Calculated properties

amorphous SiO2 with 4.1 OH/nm², band of the O-H stretch of hydrogen-bonded OH bonded to Si (the highest in wavenumber of 3 such; one mode per cell) at the reacting site before the step O-H* + O-Hf(C5H5)(NMe2)2* → (O)2Hf(C5H5)(NMe2)* + HNMe2 (earlier: HfCp(NMe2)3 binds at O-H and loses NMe2 as HNMe2), 1.5 nm² per periodic cell by rev-vdW-DF2 (remark: such values missed their lab check in r2SCAN+rVV10; one small patch, and a learned potential made the glass) → harmonic wavenumber 3373 cm-1
amorphous InGaZnO4 of low density (4.75 g/cm³), In atom (bonded to 6 O; 2.80 Å from the defect) at interstitial H (charge -1; as a hydroxyl; nearest metals In at 2.5 Å, Zn at 2.5 Å, In at 2.8 Å, Ga at 2.9 Å and In at 3.0 Å) by DFT (r2SCAN) (remark: not checked against measurements; a learned potential made the glass; metals trap two of the electrons, and in HSE06 such forms are almost never as stable as charge +1; without the cell's charged background, about 0.2 eV higher per unit of positive charge; with the core hole its sign may differ) → initial-state In 1s binding-energy shift (relative to its element's mean in the defect-free film) -0.15 eV, initial-state In 1s binding-energy shift (relative to the same atom without the defect) 0.12 eV
pristine Ru(0001), MoO2Cl2 adsorbed on a full inhibitor layer of acetic acid (bound by AcOH → C2H3O2* + ½ H2; 7.6 per nm²), 10 Pa gas pressure, 1.57 nm² cell by transition-state theory on rev-vdW-DF2//r²SCAN+rVV10 (remark: not checked against measurements; the adsorbed precursor is ionized, so this holds only at about one per cell; with estimated vibrations) → log10 of the equilibrium fractional coverage by the intact molecule, ignoring reactions (400 °C) -8.5
Ti_4 cluster on uncovered β-Mo2N(001), lowest-energy non-flat-lying structure by DFT-PBEsol → shortest Ti-Ti distance within the cluster 2.62 Å, shortest distance to a surface N atom 2.01 Å, net Bader charge on the cluster 1.86 e, net Hirshfeld spin moment on the cluster 3.4 μB, adhesion energy against the free cluster frozen in this shape (positive if bound) 9.96 eV
a-GaZnO (Ga:Zn = 5:1), Ga atom (bonded to 4 O; to 5 O without the defect; 3.00 Å from the defect) at interstitial H (charge -1; as H on metal; nearest metals Ga at 1.6 Å, Ga at 2.5 Å, Ga at 2.8 Å, Ga at 3.0 Å and Ga at 3.3 Å) by HSE06 on r²SCAN geometries (remark: such values missed their lab check; a learned potential made the glass; usually not the lowest form at this charge) → quadrupole coupling C_Q of ⁷¹Ga 18.4 MHz
Co(iPr-dad) adsorbed on Co/Si-terminated CoSi2(110), iPr-dad: 1,4-diisopropyl-1,4-diazabutadiene by rev-vdW-DF2 → shortest bond from adsorbate Co to surface Si 2.29 Å, shortest bond from adsorbate Co to surface Co 2.59 Å, shortest bond from adsorbate C to surface Si 2.00 Å, shortest bond from adsorbate N to surface Si 1.76 Å, longest C-C bond length within the adsorbate 1.53 Å, Co-N bond length within the adsorbate 1.97 Å
Si–Si bond scission by OH⁻ in water for the silicon model cluster Si(OH)3–SiH3, 4 additional explicit water molecules, 1 M etchant, associative mechanism by B3LYP-D4/C-PCM (remark: this method missed its lab check) → Gibbs energy rise at 25 °C (between the two points that set ωB97M-V's barrier) 69.6 kJ/mol
initially bare monoclinic HfO2(-111), after adsorbing 1.5 HCl per nm², 1.31 nm² cell by HSE06//r²SCAN+rVV10 → highest occupied level of the slab (relative to vacuum) -7.61 eV, lowest unoccupied level of the slab (relative to vacuum) -2.01 eV
the gas-phase dissociation CoHCl2 → CoCl2 + H by r²SCAN-D4//ωB97X-D3(BJ) (remark: not checked against measurements) → bond dissociation energy at 0 K 1.57 eV
fluorinated wurtzite ZnO(10-10) with 11.9 F/nm², ligand transfer F* + Hhfac → hfac* + HF, which hands hfac to a top Zn atom (originally bonded to 4 F and 1 O), 1.34 nm² slab cell by rev-vdW-DF2//r²SCAN+rVV10 (remark: not checked against measurements; the surface is metastable, as it has a lower form) → adsorption energy before reaction (negative if bound) -0.58 eV, reaction energy (from the separated reactants to the separated products) -0.09 eV, reaction energy (from the separated reactants to the adsorbed products, before desorption) -0.38 eV, desorption energy of the gaseous product 0.29 eV
aluminum oxide Al2O3 (R-3c, no. 167), corundum prototype, 1D strain along the normal to (11-20), transverse lattice vectors frozen by DFT (r2SCAN) (remark: past the first instability in r2SCAN) → volume change (at 15% tensile strain) 15.0 %, volume change (at 16.5% tensile strain) 16.5 %, volume change (at 18% tensile strain) 18.0 %
SiO2 on Si0.5Ge0.5(001) biaxially strained to the Si lattice constant, O atom (bonded to 2 Si at 1.59 to 1.64 Å with an angle of 155°; 2.7 Å from the defect's centre; 0.3 Å into the amorphous SiO2 from the interface) at an O vacancy with added N (charge -1; 0.1 Å into the Si0.5Ge0.5 from the interface) in a stack by PBEsol ΔSCF on HSE06 geometries (remark: atoms' shifts narrowly missed their lab check; one small model of the interface; the alloy is an ordered stand-in; includes a wider rearrangement of the stack; atoms move off their sites) → core-level O 1s binding-energy shift (relative to the same atom without the defect) -0.68 eV, initial-state part of the O 1s shift (relative to the same atom without the defect) -0.67 eV, final-state (screening) part of the O 1s shift (relative to the same atom without the defect) -0.01 eV
an adlayer of atomic O on Si-terminated Mo3Si(110), 1.35 nm² cell by optB88-vdW//rev-vdW-DF2 (remark: not checked against measurements; the surface itself rearranges) → mean formation energy per adsorbate (11.8 per nm², against O2(g)) -3.35 eV, mean formation energy per adsorbate (14.8 per nm², against O2(g)) -3.27 eV, mean formation energy per adsorbate (16.3 per nm², against O2(g)) -3.20 eV, mean formation energy per adsorbate (20.7 per nm², against O2(g)) -2.99 eV
calcium silver silicide Ca2AgSi3 (Fmmm, no. 69), r2SCAN-relaxed structure, a < b < c by r²SCAN + SOC → product ρλ of resistivity and mean free path (constant mean free path, along a) 46.7 ×10⁻¹⁶ Ω m², product ρλ of resistivity and mean free path (constant mean free path, along b) 102 ×10⁻¹⁶ Ω m², product ρλ of resistivity and mean free path (constant mean free path, along c) 72.7 ×10⁻¹⁶ Ω m², product ρλ of resistivity and mean free path (constant mean free path, from the conductivity's mean over directions) 66.8 ×10⁻¹⁶ Ω m²
bare (0001)-oriented β-Si3N4 surface, surface Si atom (bonded to 3 N, and to Cl of the adsorbate; 0.2 Å below the adsorbate-free surface's top heavy atom) beside reacted HCl (split into Cl (on Si) and H (on N)), surface coverage 0.67 nm⁻² by r²SCAN on r²SCAN+rVV10 geometries (remark: the surface is metastable, as it has a lower form; other products may be lower) → Bader charge of Si (ground state) 3.04 e, Bader charge of Si (with the core hole, counting its charge) 2.87 e
gaseous ZnClBr⁺, doublet, cation of: bromochlorozinc by ωB97X-D3(BJ) → Hirshfeld charge on the Zn atom 0.69 e, Hirshfeld charge on the Cl atom -0.14 e, Hirshfeld charge on the Br atom 0.45 e, Hirshfeld spin population on the Zn atom 0.03, Hirshfeld spin population on the Cl atom 0.01, Hirshfeld spin population on the Br atom 0.96
a-InGaO (In:Ga = 3:1), O atom (bonded to 3 In and 1 Ga at 1.93 to 2.30 Å), melt-quench model no. 1, without defects by DFT (r2SCAN) (remark: such values missed their lab check; a learned potential made the glass) → quadrupole coupling C_Q of ¹⁷O 2.58 MHz, field-gradient asymmetry η 0.49
pristine Cu(111), reaction Ru(EtCp)2 → C14H17Ru* + H* (by C-H scission; Ru(EtCp)2 = bis(ethylcyclopentadienyl)ruthenium) at a full inhibitor layer of 1-octanethiol (bound by OctSH → C8H17S* + ½ H2; 6.1 per nm²), 10 Pa gas pressure, 1.48 nm² cell by transition-state theory on rev-vdW-DF2//r²SCAN+rVV10 (remark: not checked against measurements; a structure isn't fully relaxed; a surface atom is drawn up, over an unknown barrier; from a constrained structure, not a true saddle; with estimated vibrations) → log10 of the rate constant of the reaction from the adsorbed state in s⁻¹ (250 °C) -76.9
amorphous Hf0.5Zr0.5O2 on amorphous SiO2, O atom (bonded to 2 Si at 1.63 to 1.64 Å with an angle of 129°; 6.0 Å into the amorphous SiO2 from the interface) in a stack by HSE06 ΔSCF (remark: atoms' shifts narrowly missed their lab check; one small model of the interface; includes this model's interface dipole) → core-level O 1s binding-energy shift (relative to the mean line inside the amorphous Hf0.5Zr0.5O2) 1.80 eV
Si (Fd-3m, no. 227), lattice Si atom given an initial recoil energy, coordination 4 Si, 144-atom box, 0 K, recoil angle ≈3° to [110] and 37° to a PKA-to-neighbor bond vector, impact parameter b = 0.2 Å for Si 3.8 Å ahead by r²SCAN molecular dynamics (remark: not checked against measurements; may be too low, as the damage wasn't relaxed; from the kinematics of one head-on collision with a free atom) → minimum H ion energy to give the threshold recoil (for any lasting damage) 102 eV, minimum He ion energy to give the threshold recoil (for any lasting damage) 31.4 eV, minimum B ion energy to give the threshold recoil (for any lasting damage) 17.1 eV, minimum F ion energy to give the threshold recoil (for any lasting damage) 14.2 eV, minimum Ar ion energy to give the threshold recoil (for any lasting damage) 14.1 eV, minimum As ion energy to give the threshold recoil (for any lasting damage) 17.3 eV
surface reaction NH2NH_ads → NH2N_ads + H_ads on single-crystal Mo(110) by rev-vdW-DF2 (remark: this method missed its lab check) → activation barrier from the adsorbed reactant 1.02 eV
bare AlN(10-10) surface, Si atom (bonded to 2 H and 2 Cl) of intact adsorbed SiH2Cl2, surface coverage 1.08 nm⁻² by PBEsol ΔSCF on r²SCAN+rVV10 geometries (remark: not checked against measurements; at best metastable, as a reacted form is lower; less sure, as electrons probably drifted into a level that the hole pulls down) → core-level Si 2p3/2 binding-energy shift (relative to Si bonded to 2 H and 2 Cl in gaseous SiH2Cl2) -0.54 eV
antipolar orthorhombic (Pbca) HfO2 with In on 12.5% of the cation sites and Nb on 12.5% of the cation sites, stress-free, one quasi-random Hf24In4Nb4O64 cell by DFT-PBEsol (remark: not checked against measurements) → shortest edge of the pseudocubic cell 4.985 Å, middle edge of the pseudocubic cell 5.048 Å, longest edge of the pseudocubic cell 5.213 Å
CH3C(CH3)O(ads) → CH3CCH3(ads) + O(ads) on Al-terminated γ-TiAl(110) by harmonic transition-state theory on rev-vdW-DF2 (remark: this method missed its lab check on barriers; a lower minimum than the products' lies just after the saddle) → log10 of the backward rate constant in s⁻¹ (300 °C, per site at unit coverages) 3.7
one additional O atom incorporated in an amorphous Ti35Al15N50 matrix, average over simulation cells, without tunneling correction by r²SCAN + harmonic transition-state theory (remark: not checked against measurements; the glass itself settled at a saddle, which makes this unsure; a most stable site has a host atom moved to another place, and a lower one may have been missed; leaves out a cell with no converged saddle; for H in metallic glasses such barriers are mostly above the measured ones; a learned potential made the glass; may be off by several orders of magnitude) → log10 of the diffusivity in m²/s (25 °C) -63.2, log10 of the diffusivity in m²/s (100 °C) -51.8, log10 of the diffusivity in m²/s (400 °C) -31.6
4H-SiC (P63mc, no. 186), Ti interstitial, 4H polytype, charge +2, spin 1, about C3v symmetry, nucleus: C with 4 Si at 1.87 to 2.05 Å and 1 Ti at 2.09 Å, 2.09 Å from the atom with the most spin, mean of 3 alike by hybrid DFT (HSE06) → isotropic ¹³C hyperfine coupling a -1.99 MHz, axial ¹³C hyperfine coupling b (A∥ = a + 2b) -1.41 MHz, net spin on the atom (in its Voronoi cell) 0.094 electrons, net s spin on the atom (in its PAW sphere) 0.001 electrons, net p spin on the atom (in its PAW sphere) 0.038 electrons
CH2CHCCH adsorbed on Al-terminated θ-CuAl2(001) by optB88-vdW//rev-vdW-DF2 (remark: the same calculation in rev-vdW-DF2 missed its lab check) → adsorption energy (negative if bound) -2.71 eV, formation energy (against CH4(g) and H2(g)) 4.08 eV
gaseous TeF, name: tellurium monofluoride by r²SCAN-D4//ωB97X-D3(BJ) (remark: this method's mean absolute error is over its lab check's limit) → adiabatic electron affinity 2.07 eV
the reaction CHCHCH* → C2H2* + CH* on Si-terminated TaSi2(10-12) by r²SCAN+rVV10//rev-vdW-DF2 (remark: not checked against measurements) → reaction energy (each species adsorbed separately) 0.33 eV
one Na atom on a free-standing 1H-TaS2 sheet with an isolated Ta vacancy, at the top of the penetration barrier by rev-vdW-DF2 → distance from the sheet's mid-plane 1.55 Å, Bader charge of Na 0.81 e, Hirshfeld moment of Na 0.00 μB, net spin moment 0 μB, shortest Na-S distance 2.49 Å, deformation energy of the sheet 1.00 eV
a-InGaO (In:Ga = 1:1), O atom (bonded to 2 In and 1 Ga; 2.66 Å from the defect) at an O vacancy holding two H (charge +2; as one H on metal and a hydroxyl; the missing O was bonded to 1 In and 2 Ga; nearest metals In at 2.0 Å, Ga at 2.2 Å, Ga at 2.2 Å, Ga at 3.2 Å and In at 3.3 Å) by DFT (r2SCAN) (remark: not checked against measurements; a learned potential made the glass; the structure isn't a minimum in HSE06; without the cell's charged background, about 0.2 eV higher per unit of positive charge; with the core hole its sign may differ) → initial-state O 1s binding-energy shift (relative to its element's mean in the defect-free film) -0.33 eV, initial-state O 1s binding-energy shift (relative to the same atom without the defect) 0.11 eV
isolated system of one neutral neon atom and one neutral krypton atom, lowest-energy electronic solution found, vs. two non-interacting atoms by scalar-relativistic CCSD(T) (remark: the same calculation in r2SCAN missed its lab check on noble gases' repulsion below 80 eV) → interaction energy (1.6 Å apart) 9.081 eV, interaction energy (1.8 Å apart) 4.552 eV, interaction energy (2 Å apart) 2.211 eV, interaction energy (2.2 Å apart) 1.047 eV, interaction energy (2.4 Å apart) 0.484 eV, interaction energy (2.6 Å apart) 0.218 eV